{"formula": "an O vacancy near the interface of amorphous SiO2 on amorphous InGaZnO4 (model 2)", "case": "1.8 Å into the amorphous SiO2 from interface 2, at a site bonded to 1 In + 1 Si", "xc": "r2SCAN", "remark": "one site in one model; a metastable level in HSE06; the same calculation in HSE06 missed its lab check", "ε(+1/0) − E_VBM, a-InGaZnO4 [eV]": 1.48}
{"formula": "C_O + F near the interface of amorphous Al2O3 on amorphous InGaZnO4", "case": "6.3 Å into the amorphous InGaZnO4 from interface 2", "xc": "HISS", "remark": "one site in one model; includes a wider rearrangement of the stack; the same calculation in HSE06 missed its lab check", "ε(+4/+3) − E_VBM, a-InGaZnO4 [eV]": 1.94}